Co₃NbP₂ (space group Pm) | r2SCAN+rVV10 | mass density: 7.91 g/cm³ | energy relative to competing phases: 15 meV per atom | cohesive energy of the solid: 5.49 eV per atom | density of states at the Fermi level: 0.32 per eV per atom
YTbLa₂Ca₇O₉ (space group Cmmm) | r2SCAN0 | mass density: 4.95 g/cm³ | energy relative to competing phases: 59 meV per atom
NaRuSiO5 (space group C2/c) | DFT (r2SCAN) | mass density: 4.25 g/cm³ | energy relative to competing phases: 8 meV per atom | cohesive energy of the solid: 5.29 eV per atom
RuAlO₄ (space group P2₁/c) | DFT (r2SCAN) | mass density: 5.43 g/cm³ | energy relative to competing phases: 7 meV per atom | cohesive energy of the solid: 5.53 eV per atom
Ba2NiPdO5 (space group C2/m) | r2SCAN+U | mass density: 6.06 g/cm³ | energy relative to competing phases: 53 meV per atom
Al₂O₃ (space group P4/m) | DFT (r2SCAN) | mass density: 3.06 g/cm³ | energy relative to competing phases: 138 meV per atom | cohesive energy of the solid: 6.31 eV per atom [experiment: Al2O3 (phase not stated): density 3980 kg/m³ (ceramic, 99.5% Al2O3), cohesive energy 3076 kJ/mol (298 K, standard enthalpy of atomisation)]
Mg₅CBi₂ (space group Cmcm) | r2SCAN+rVV10 | mass density: 5.49 g/cm³ | energy relative to competing phases: 47 meV per atom | cohesive energy of the solid: 2.88 eV per atom | density of states at the Fermi level: 0.00 per eV per atom
NbTiC₂ (space group R3̄m) | DFT (r2SCAN) | mass density: 6.39 g/cm³ | energy relative to competing phases: 7 meV per atom | cohesive energy of the solid: 7.43 eV per atom | density of states at the Fermi level: 0.30 per eV per atom
Sr₂Ge₂Si (space group C2/c) | DFT (r2SCAN) | mass density: 4.18 g/cm³ | energy relative to competing phases: -2 meV per atom | cohesive energy of the solid: 3.79 eV per atom | density of states at the Fermi level: 0.21 per eV per atom
VMg₇O₈ (space group P4/mmm) | r2SCAN+U | mass density: 3.85 g/cm³ | energy relative to competing phases: 6 meV per atom
AgAsSe₃ (space group P2₁/c), non-spin-polarized | r2SCAN+rVV10 | mass density: 5.35 g/cm³ | cohesive energy of the solid: 2.91 eV per atom
ReSnCl₆ (space group P3̄1c) | r2SCAN+rVV10 | mass density: 3.79 g/cm³ | energy relative to competing phases: 45 meV per atom | cohesive energy of the solid: 3.43 eV per atom